Simulation summary

- unfunctionalized GaN(10-10), ordered monolayer of the thiol C11H24OS (R-SH → RS* + H*, R = 11-hydroxyundecyl, H* on a surface anion): optB88-vdW on rev-vdW-DF2 geometries (remark: not checked against measurements; a small difference, which magnifies errors) differential reaction energy per molecule from 2.43 to 3.04 molecules/nm² (negative = favorable) -4.5 eV, differential reaction energy per molecule from 3.04 to 4.06 molecules/nm² (negative = favorable) -4.4 eV
- indium gallium oxide (amorphous, 2 In per 1 Ga), O atom (neighbours Ga at 1.92 Å (which has 6 O), In at 2.19 Å (5 O), In at 2.22 Å (6 O), In at 2.27 Å (6 O); 3.49 Å from the defect) at an O vacancy holding one H (charge +1; as H on metal; the missing O was bonded to 2 In and 2 Ga; nearest metals In at 1.9 Å, Ga at 2.0 Å, In at 2.1 Å, Ga at 2.9 Å and Ga at 3.6 Å): r²SCAN (remark: not checked against measurements; a learned potential made the glass; includes a lasting rearrangement of the glass; without the cell's charged background, about 0.2 eV higher per unit of positive charge; with the core hole its sign may differ) initial-state ΔBE(O 1s) vs. the O mean in the defect-free film -0.34 eV, defect-induced initial-state shift in the O 1s binding energy of the same atom -0.49 eV
- gallium dangling bond back-bonded to three N atoms with an Cl atom added, near the interface of SiO2 on the polar faces of Al0.25Ga0.75N, 0.5 Å into the Al0.25Ga0.75N from interface 1, the metal face, (0001), of Al0.25Ga0.75N against SiO2: HSE06 (remark: one site in one model; the site was built around H, so may be tight; a lower structure may be missing; the passivant also bonds to other atoms; not checked against measurements) passivation reaction energy Er (products minus reactants) using Cl2 molecules as the reference, with the Fermi level halfway between the Al0.25Ga0.75N band edges -1.83 eV, energy of passivation by HCl with release of 1/2 H2 (exothermic if negative), Fermi level at mid-gap of Al0.25Ga0.75N -0.85 eV
- Si0.5Ge0.5(100)-(2×1) with one H per dimer atom and 4.9 Cl per nm² substituted for H, recoil ejection of GeCl from the surface, kick along the outward normal to the group GeCl as a whole, which has 2 Ge-Ge and 1 Ge-Si bonds to the surface and whose Ge lies 2.06 Å below the highest atom, 1.22 nm² cell at 0 K, one trajectory after a recoil of 7.038 eV: r2SCAN molecular dynamics normal kinetic energy of GeCl at 176.79 fs 0.62 eV, normal kinetic energy of GeCl at 227.39 fs 0.43 eV
- gas-phase abstraction Ir(MeCp)(chd) + Cl → Ir(cyclo[CH2CHCHCHCHCH])(MeCp) + HCl, chd: 1,3-cyclohexadiene: r2SCAN-D4//ωB97X-D3(BJ) (remark: the same calculation in ωB97M-V missed its lab check on transition metals' reaction enthalpies) enthalpy of reaction at 298 K -75.6 kJ/mol
- surface step Ir(acac)(CO)2* → Ir(acac)(CO)* + CO* on O-precovered Ir(111) (7.4 O/nm²), 1.61 nm² cell, acac: acetylacetonate: RPBE//rev-vdW-DF2 (remark: the reactant is unbound in this method, so this means little) activation barrier relative to the adsorbed reactant 0.42 eV
- hydroxylated α-Al2O3(1-102), with 4.1 terminal OH and 4.1 bridging OH per nm², Br atom (bonded to Al of the surface; accepting an H bond from O) of reacted HBr (split into Br (on Al) and H (on O)), coverage 0.82 per nm²: r2SCAN on r2SCAN+rVV10 geometries (remark: other products may be lower) Bader charge on Br in the ground state -0.79 e, Br Bader charge (core-hole state, incl. hole charge) 0.03 e, increase in the adsorbate's Bader electron population with the core hole (an overestimate of the charge transfer) 0.18
- low-density amorphous InGaZnO4 (5.24 g/cm³), Ga atom (bonded to 4 O; 3.46 Å from the defect) at an O vacancy (charge +2; the missing O was bonded to 1 In, 1 Ga and 1 Zn; nearest metals Zn at 1.8 Å, In at 2.3 Å, Ga at 2.5 Å, Ga at 3.5 Å and In at 4.0 Å): r²SCAN (remark: such values missed their lab check; a learned potential made the glass; includes a lasting rearrangement of the glass) ⁷¹Ga NMR quadrupolar coupling parameter C_Q -17.1 MHz, EFG tensor asymmetry 0.63
- polar orthorhombic (Pca21) HfO2 with Lu on 6.25% of the cation sites and compensating vacancies on 1.56% of the O sites, (111) film at -2% biaxial strain, one quasi-random Hf30Lu2O63 cell, uniform polarization reversal with the polar and spacer layers swapping roles: HSE06 on r2SCAN+rVV10 geometries (remark: not checked against measurements) polarization reversal barrier 52.2 meV per formula unit
- Ti impurity in a Σ5(001) twist boundary of FCC Cu, substituting for Cu, 1.56 solute atoms per nm²: PBEsol + Landauer transport (remark: the same calculation in r2SCAN missed its lab check on pure metals' clean boundaries; what a magnetic solute adds depends strongly on the functional; the functionals differ on the solute's moment; may not be converged; its magnetic state is unsure) spin-up specific resistance 0.835 fΩ m², RA_↓ 0.835 fΩ m²
- gallium zinc oxide (amorphous, 5 Ga per 1 Zn), O atom (bonded to 2 Ga and 1 Zn; 3.21 Å from the defect) at an O vacancy (charge +2; the missing O was bonded to 3 Ga; nearest metals Ga at 1.7 Å, Ga at 2.4 Å, Ga at 2.7 Å, Ga at 2.9 Å and Ga at 3.2 Å): HSE06 on r2SCAN geometries (remark: such values missed their lab check; a learned potential made the glass) C_Q(¹⁷O) 6.13 MHz
- clean distorted cubic TaN(100) surface with an adsorbed Nb_3 cluster: PBEsol (remark: a soft, vacancy-free slab, unlike the real crystal; the same calculation in r2SCAN+rVV10 missed its lab check; reactions weren't searched for, so a lower one may exist) ΔE (surface-bond-breaking vs lowest-energy intact configuration) -0.19 eV
- Os2Al3 (I4/mmm), free-standing (110) nanofilm (thickness 1.32 nm), 6 atomic layers, 300 K, current along [1-1-1]: RPBE on rescaled r2SCAN geometries (remark: not checked against measurements) ballistic conductance divided by width (Gb/W) 7.44 G₀/nm, conductance per unit cross-section in the ballistic limit 0.432 ×10¹⁵ S/m², ballistic conductance per unit area relative to bulk 1.44, conductivity relative to bulk at the same constant relaxation time 1.05
- transition state of oxygen in-diffusion at the Si–Ti-terminated TiSi(210) surface, axes b < c < a, the most weakly bound atom of an adsorbed layer of 5.1 O atoms/nm² (5 per cell), with the others left on the surface, between its most stable site up to 2.15 Å deep and that 2.15 to 4.3 Å deep: rev-vdW-DF2 maximum displacement d_max of any host atom in response to all O in the supercell 0.48 Å, total strain energy of the substrate in the simulation cell, arising from all its O atoms 2.25 eV
- the reaction Ni(dmap)2* → Ni(dmap)* + dmap* on Al-terminated NiAl(100), dmap: 1-dimethylamino-2-propoxide: RPBE//rev-vdW-DF2 (remark: this method puts whole depositions too far uphill; a bond is so stretched that an adsorbate may be little more than its pieces) reaction energy E_rxn, non-interacting separate adsorbates -0.98 eV
- excess chlorine atom in a-W2N, mean over cells, without zero-point energy: RPBE on rescaled r2SCAN geometries (remark: not checked against measurements; a cell of the glass isn't fully settled; the settled glass's own saddles weren't calculated, which makes the barrier unsure; an unconverged hop may be higher; the glass itself settled at a saddle, which makes this unsure; leaves out a cell with no converged saddle; for H in metallic glasses such barriers are mostly above the measured ones; a learned potential made the glass) activation energy for permeation per atom relative to Cl2 gas 4.13 eV
- 3C-carborundum, Ag(Si) defect, 3C polytype, charge +1, spin 1, about C3v symmetry, nucleus: Ag with 4 C at 2.13 to 2.14 Å, part of the defect, 2.13 Å from the atom with the most spin: r2SCAN on HSE06 geometries (remark: transition-metal guests' couplings missed their lab check; the orbital term is left out, and may be large) anisotropic ¹⁰⁷Ag hyperfine constant b (A∥ = a + 2b) 11.2 MHz
- Ru(0001) surface with a monolayer of hydrogen adsorbed at fcc hollow sites, N atom (bonded to H, C and Si; one of 2 alike) of intact adsorbed SiH2(NHtBu)2, coverage 0.63 per nm²: PBEsol ΔSCF on r2SCAN+rVV10 geometries (remark: its lab check passed, but had no case like this; at best metastable, as a reacted form is lower) N 1s BE (vs. EF, one-point calibration to experiment) 397.93 eV
- CaF2 (Fm-3m), Br on F's site: r2SCAN with HSE06 band edges (remark: an unsure finite-size correction; a charge may not be stable; the host's gap may be too narrow) double donor level (+1/+2) above Ev 2.05 eV, double donor level (+1/+2) below Ec 7.40 eV
- elemental silicon-I, Cr(i)–In(Si), charge +1, spin 2, about Cs symmetry, nucleus: Si with 3 Si at 2.34 to 2.36 Å, 1 In at 2.67 Å and 1 Cr at 2.71 Å, 2.71 Å from the atom with the most spin, mean of 2 alike: PBEsol on HSE06 geometries (remark: the isotropic part lacks core polarization) A_iso(²⁹Si) 5.25 MHz, axial component b of the ²⁹Si hyperfine tensor (A∥ = a + 2b) 2.22 MHz
- cubic diamond (carbon), C(i)–Sn(C), charge -1, Cs symmetry: r²SCAN (remark: the defect has a further local mode, which wasn't calculated) interatomic distance d_C–C from the defect C, averaged over 2 adjacent C atoms 1.347 Å, net μ_spin 1 μB
- GaF3 (bulk) (R-3c), etch reaction GaF3(s) + HBr(g) → GaF2Br(g) + HF(g): r2SCAN+rVV10 energy of the overall reaction per atom removed 2.36 eV
- RhCl(CO)* → RhCl* + CO* step on a mixed Al/Rh-terminated RhAl(110) slab carrying 4.0 co-adsorbed Cl per nm², 1.01 nm² cell: RPBE//rev-vdW-DF2 (remark: the layer rearranges into a higher form than its reference, and a lower one may exist; the barrier may be too high, as the path starts above the reactants' lowest state) activation barrier relative to the adsorbed reactant 1.13 eV
- gallium zinc oxide (amorphous, 1 Ga per 2 Zn), O atom (bonded to 1 Ga and 3 Zn; 2.81 Å from the defect) at an O vacancy holding one H (charge +1; as H on metal; the missing O was bonded to 4 Zn; nearest metals Zn at 1.7 Å, Zn at 2.0 Å, Zn at 2.2 Å, Zn at 2.7 Å and Zn at 3.2 Å): HSE06 on r2SCAN geometries (remark: such values missed their lab check; a learned potential made the glass) C_Q(¹⁷O) -3.43 MHz
- 2H-MoSe2 (P63/mmc) with Sb on 2.08% of the Se sites (6.7×10²⁰ cm⁻³), bulk layered crystal, periodic array of neutral dopants, at the undoped r2SCAN+rVV10 lattice, site symmetry 3m: r2SCAN+rVV10 (remark: not checked against measurements) average bond length around Sb 2.733 Å, Sb displacement from the substitutional site 0.26 Å, average distance from the original host atom to its nearest neighbors before substitution 2.530 Å
- ordered Hf0.5Zr0.5O2 (Cmmm), Sr(Zr) defect, in the growth that favours it most, with chemical potentials relative to the elements of -5.72 eV for Sr and -9.04 eV for Zr: r2SCAN with HSE06 band edges (remark: the host itself is unstable; the chemical potentials are unsure; not checked against measurements) defect formation energy at the valence band maximum (q = 0) 5.42 eV, defect formation energy at the valence band maximum (q = -2) 6.33 eV, formation energy ΔEf with the Fermi level at the center of the bandgap 1.04 eV
- reactant complex of the gas-phase reaction Hf(CH3CH(CH3)O)4 + SiH3NHSiH3 → Hf(CH3CH(CH3)O)3(N(SiH3)2) + CH3CH(CH3)OH, singlet; second reactant: a molecular model of an imide bridge; surface modeled: silicon nitride: ωB97X-D3(BJ) distance between the Hf and O atoms whose bond is broken in the reaction 1.98 Å, hafnium-oxygen bond order from Mayer analysis for the bond that the reaction breaks 0.95, distance between the H and N atoms whose bond is broken in the reaction 1.02 Å, hydrogen-nitrogen bond order from Mayer analysis for the bond that the reaction breaks 0.89, hafnium–nitrogen distance for the bond that the reaction forms 2.43 Å, bond order (Mayer) of the Hf–N bond formed on going from reactants to products 0.29
- HfSiO4 (I41/amd), Al on Si's site next to P on Si's site, charge +1, spin 1/2, about Cs symmetry, nucleus: Al with 4 O at 1.70 to 1.81 Å, part of the defect, 1.81 Å from the atom with the most spin: r2SCAN on HSE06 geometries (remark: the isotropic part lacks core polarization) ²⁷Al Fermi contact coupling A_iso -22.9 MHz, ²⁷Al dipolar hyperfine coupling b (A∥ = a_iso + 2b) 1.09 MHz
- elementary step Al(C2H5)3* → Al(C2H5)2* + C2H5* over the Al termination of Al3Ta(110) in the presence of preadsorbed tantalum (17.9 atoms/nm²), 1.4 nm² cell: rev-vdW-DF2 (remark: this method missed its lab check on clean surfaces' barriers; no saddle, as the path falls straight to the products; the top lies below the separated reactants or products) apparent barrier along the proposed path, referenced to the gas-phase reactant -3.45 eV
- dinickel silicide (Pnma), Cr diffusion via vacancies, on Ni's site, paired with a vacancy of Ni, axes b < a < c: PBEsol on r2SCAN geometries m_Cr at the TS 1.29 μB
- niobium trialuminide (I4/mmm), Bi impurity, rich limits set by the pure elements or spontaneous vacancies, ignoring other compounds: optB86b-vdW on r2SCAN geometries (remark: the same calculation in r2SCAN missed its lab check) Nb-rich equilibrium activation enthalpy of diffusion via V_Al, with its most stable site as the zero of energy 1.80 eV, equilibrium activation energy Q for diffusion via Al vacancies in the Al-rich limit, measured from its lowest-energy site 2.36 eV
- α-cristobalite SiO2(101) slab bearing 4.9 single silanols (≡Si-OH) per square nanometer of surface, band of the torsion of OH bonded to Si (one mode per cell) at the reacting site after the step O-H* + HfI4 → O-HfI3* + HI, 1.6 nm² cell: rev-vdW-DF2 (remark: such values missed their lab check in r2SCAN+rVV10; the product may have lower forms) band position (harmonic approximation) 449 cm-1